Crystal; Symmetry; Case; Functional; Volume [Å^3/atom]
Nb1 O6 Sr2 Zr1; P4/mmm; at 15 GPa; AM05; 12.7